Simulation summary

With r2SCAN+rVV10, we obtain for TaCl<sub>5</sub>/C54-TiSi<sub>2</sub>(001), clean surface (coverage 0.64 per nm², intact) (remark: the thin slab distorts; the surface is metastable, as it has a lower form; at best metastable, as a reacted form is lower in r2SCAN+rVV10) a shortest bond length between an Ta atom of the adsorbate and an Ti atom of the surface of 3.13 angstrom, a shortest bond length between an Cl atom of the adsorbate and an Ti atom of the surface of 2.38 angstrom, a shortest bond length between an Ta atom of the adsorbate and an Si atom of the surface of 2.55 angstrom and a maximum adsorption-induced Ta–Cl bond length change of 0.340 angstrom.